Computed values

RPBE on r²SCAN geometries predicts that vacancy-mediated K diffusion in TiSi$_{2}$ (titanium disilicide) (Fddd) (substituting for Si, as a complex with a vacant Si site, axes ordered a < b < c) (remark: not checked against measurements) has a solute–vacancy binding enthalpy at 0 K (positive when the pair is bound) of 1.63 eV.

G0W0@ωB97X-D3(BJ)//ωB97X-D3(BJ) predicts that gaseous GeMe(NH2)2 (name: diamido(methyl)germanium) (remark: not checked against measurements) has an electron binding energy of occupied level 13, numbered downward from the highest with degenerate levels taken together of 22.4 eV, an electron binding energy of occupied level 14, numbered downward from the highest with degenerate levels taken together of 26.0 eV and an electron binding energy of occupied level 15, numbered downward from the highest with degenerate levels taken together of 26.5 eV.

DFT-r2SCAN predicts that N substituting for O together with added F near the amorphous SiO$_{2}$/amorphous InGaZnO$_{4}$ interface (structural model 2) (at a depth of 1.5 Å in amorphous InGaZnO$_{4}$ from interface 1) (remark: one site in one model; the glass itself may hold the carrier; the defect moves or rebonds away from this site; includes a wider rearrangement of the stack; an unsure charge correction; its depth differs with its charge; the same calculation in HSE06 missed its lab check) has a +4/+3 CTL referenced to the VBM of amorphous InGaZnO$_{4}$ of 0.90 eV and a +3/0 CTL referenced to the VBM of amorphous InGaZnO$_{4}$ of 1.09 eV.

r²SCAN+rVV10 gives the etch step CCl4(g) → CCl3 (near the surface, with no covalent bond to it) + Cl (on 2 In), where the CCl3 is held as a cation (CCl4 breaking its C-Cl bond) on pristine bixbyite In$_{2}$O$_{3}$(111) (1.78 nm² slab model) (remark: so low a frequency is only rough) a TS imaginary frequency (lower bound) of 132 cm-1.

DFT-r2SCAN gives an In atom (bonded to 6 O; to 5 O without the defect; 3.31 Å from the defect) at an O vacancy with one H 3.7 Å away (charge -1; as H on metal; the missing O was bonded to 4 Zn; the metals nearest to the vacant site are Zn at 1.3 Å, Zn at 1.7 Å, Zn at 1.7 Å, Zn at 2.8 Å and In at 3.3 Å) in amorphous indium zinc oxide with an atomic In:Zn ratio of 1:3 (remark: not checked against measurements; a learned potential made the glass; it may ionize in a larger cell; metals trap two of the electrons, and in HSE06 such forms are almost never as stable as charge +1; includes a lasting rearrangement of the glass; without the cell's charged background, about 0.2 eV higher per unit of positive charge; with the core hole its sign may differ) an In 1s binding energy shift in the initial-state approximation, relative to the In mean in the pristine film of 0.01 eV and a change in the atom's initial-state In 1s binding energy on introducing the defect of -0.04 eV.

r²SCAN+rVV10 gives a surface Hf atom (bonded to 5 O, and to F of the adsorbate; 0.9 Å below the adsorbate-free surface's top heavy atom) beside intact adsorbed CHF3 on bare, unpassivated (001) surface of the monoclinic polymorph of HfO$_{2}$ (surface coverage 0.95 nm⁻²) (remark: the surface is metastable, as it has a lower form; a bond of the surface opens) a shortest Hf–O bond length of 1.96 Å, a maximum bond distance r$_{max}$(Hf–O) of 2.12 Å and a substrate–adsorbate bond distance d(Hf–F) of 2.60 Å.

DFT-r2SCAN predicts that interstitial Ca in amorphous In$_{2}$O$_{3}$ (charge state +2, ground-state site in each structural model, averaged over models) (remark: a learned potential made the glass) has a q$_{Bader}$(Ca) of 1.58 e and a total magnetisation of 0.0 μB.

optB88-vdW//rev-vdW-DF2 gives Al(EtCp)Cl adsorbed on Al-terminated Ni2Al3(10-11) (remark: the same calculation in rev-vdW-DF2 missed its lab check) a reaction energy to form it from solid aluminum and gaseous CH$_{4}$, HCl and H$_{2}$ of 3.87 eV.